Computed values

At the rev-vdW-DF2 level, the band of the Hf-O stretch of O bonded to Hf and Si (mixed with the Si-O stretch of O bonded to Hf and Si; one mode per cell) at the reacting site after the step Hf-O-H* + SiH3(NiPr2) → Hf-O-SiH3* + HNiPr2 (earlier: HfCl4 binds at O-H and loses Cl as HCl, then H2O replaces the grafted group's Cl with OH, releasing HCl (three times)) on hydroxylated (101) face of α-cristobalite SiO2 with 4.9 OH nm⁻² present as single silanols (cell area 1.6 nm²) (remark: the product may have lower forms) shows a mean length of the bonds involved in the stretch of 1.933 Å.